DFT results

| compound | space group | system | measured | theory | remark | result |
|---|---|---|---|---|---|---|
| Nb₄Se₃S₅ | Cm, monoclinic | - | - | r²SCAN+D3(BJ) | - | E_f -1.14 eV per atom |
| MgScSn₂ | P4/mmm, tetragonal | - | - | PBEsol | - | elastic modulus C33 110.2 GPa; elastic modulus C44 19.51 GPa; unscreened plasma energy averaged over polarisation directions 6.192 eV; ħω_p,ab 6.550 eV; free-carrier plasma energy in the c direction 5.406 eV; bulk resistivity × MFP, directional mean 10.34 10⁻¹⁶ Ω m² |
| Li₂YAlSe₂S₂ | C2, monoclinic | - | - | MACE-MPA-0 (machine-learned potential) | - | minimum optical phonon frequency ω_min at the Γ point (imaginary modes negative) 68.12 cm⁻¹ |
| YCrF₆ | R-3, rhombohedral | under biaxial strain of -1.5% in the (0001) plane | - | PBE0 | - | magnetic moment 0.38 Bohr magnetons per atom |
| Hf₃Co₄Zn | R-3m, rhombohedral | - | - | r²SCAN+rVV10 | - | magnetic moment 0.27 Bohr magnetons per atom |
| B₇P₃As₂Sb₂ | R3m, rhombohedral | - | - | PET-OMat-S (machine-learned potential) | - | compression modulus 127 GPa |
| Lu₂PtO₂ | I4/mmm, tetragonal | constrained to the La₂PtO₂ lattice | - | HSE06 | - | calculated bandgap 0.00 eV |
| Li₂ScO₆I | R-3, rhombohedral | under an applied pressure of 8 GPa | - | r2SCAN | - | volume per atom 10.0 Å³/atom |
| MgFeO₂ | P4/mmm, tetragonal | - | - | PBEsol | - | minimum optical phonon frequency ω_min at the Γ point (imaginary modes negative) 204.4 cm⁻¹ |
| SnSi₅ | P3m1, trigonal | - | - | TASK | - | electron band mass 0.28 m0 |
| Nowotny–Juza LiZnP | - | - | band gap = 2.04 eV (half-Heusler) | LDA | - | calculated bandgap 1.18 eV |
| Ca₂Zn₃Si | R-3m, rhombohedral | - | - | r2SCAN | - | average DOS within approximately ±0.2 eV of the Fermi level 0.404 states/eV per atom |
| BaHOI | P6₃mc, hexagonal | - | - | r²SCAN+D3(BJ) | - | volume per atom 26.1 Å³/atom |
| NaBiHf2O6 | R3 | - | - | HSE06 | - | lattice constant a 5.704 Å; unit-cell parameter c 14.34 Å; ρ 8.442 g cm⁻³; mean NN distance 2.110 Å |
| Ta₂CuAs₄ | P-4m2, tetragonal | - | - | MACE-MPA-0 (machine-learned potential) | - | compression modulus 139 GPa |
| MnZnCl₂ | C2/m, monoclinic | constrained to the MnHgCl₂ lattice | - | WC | doubtful: the gap is so narrow that the bands may be crossed or inverted | calculated bandgap 0.07 eV |
| CdHgSTe | R3m, rhombohedral | under biaxial strain of -2.4% in the (10-10) plane | - | r2SCAN | - | minimum optical phonon frequency ω_min at the Γ point (imaginary modes negative) 10.40 cm⁻¹ |
| RbK₂LaBr₆ | R3, rhombohedral | +1% (0001) biaxial strain, out-of-plane dimension fixed | - | LDA | - | calculated lowest direct bandgap 4.242 eV |
| Cd₅SSe₂Te₂ | R3m, rhombohedral | - | - | HSE06 | - | E_f -0.50 eV per atom |
| In₄Se₃S | R3m, rhombohedral | under an applied pressure of 0.5 GPa | - | r²SCAN+D3(BJ) | - | minimum optical phonon frequency ω_min at the Γ point (imaginary modes negative) 20.78 cm⁻¹ |
| Ca₂IrPt₃ | R-3m, rhombohedral | - | - | r2SCAN | - | ρ 12.91 g cm⁻³; mean NN distance 2.837 Å; lattice constant a 5.391 Å; unit-cell parameter c 13.15 Å; average Ir-site bond length (6 nearest neighbors) 2.688 Å |
| Cs4AuI2Cl | P2/m | - | - | HSE06 | - | calculated bandgap 4.04 eV |
| BaSrPdPtH8 | Cm | - | - | r2SCAN | - | average high-frequency dielectric constant 4.700; mean long-wavelength refractive index 2.168 |
| AgNO3 | P21212 | - | - | PBEsol+D3(BJ) | - | calculated bandgap 1.82 eV |
| ZnCd3Te4 | P3m1 | - | - | r²SCAN+D3(BJ)-ATM | doubtful | average high-frequency dielectric constant 7.419; mean long-wavelength refractive index 2.724 |
| Ba₂Fe₂Rh₂BiAs₃ | C2, monoclinic | - | - | r2SCAN | - | average Bi-site bond length (4 nearest neighbors) 2.621 Å |
| VAl₂ | P6/mmm, hexagonal | - | - | PBEsol+DMFT | - | largest long-lived d-shell local moment in the paramagnetic state 0.761 μB; instantaneous d-shell moment (maximum over sites) 2.063 μB; ratio of the quasiparticle effective mass to the band mass 1.675 |
| La₂PdGa | Amm2, orthorhombic | - | - | r2SCAN | - | compression modulus 59 GPa |
| Al₃NPAs | P3m1, trigonal | under an applied pressure of 4 GPa | - | PBEsol | - | minimum optical phonon frequency ω_min at the Γ point (imaginary modes negative) 67.35 cm⁻¹ |
| PdPt₂Sb₂ | R-3m, rhombohedral | under uniaxial strain of +1% in the [1-100] direction | - | PET-OMat-S (machine-learned potential) | - | volume per atom 20.5 Å³/atom |
| PbCrF6 | R-3 | on the lattice of PbMoF6 | - | r2SCAN | doubtful: it relaxed to a cell whose proportions differ from the given one's by over 8% | minimum optical phonon frequency ω_min at the Γ point (imaginary modes negative) -39.05 cm⁻¹ |
| CsRb3Se2 | P-4m2 | - | - | vdW-DF | - | directional harmonic mean hole mass ⟨1/mh*⟩⁻¹ 2.401 m0 |